Computed values

KMg2BiSe (P21/c), (120) surface by r2SCAN+rVV10 -> surface energy per unit area 0.5 J/m^2
keatite (SiO2), (101) surface by DFT-r2SCAN -> surface energy per unit area 1.7 J/m^2 [experiment: SiO2 (amorphous): mean surface energy 0.259 J/m² (296 K, surface enthalpy, dried precipitated silica gel, heat of solution calorimetry)]
V3W6Mo2 (C2/m), (201) surface by DFT-r2SCAN -> surface energy per unit area 3.6 J/m^2
intermetallic CsAu4 (Fmmm), (012) surface by r2SCAN+rVV10 (remark: perhaps lowered by a distortion) -> surface energy per unit area 0.5 J/m^2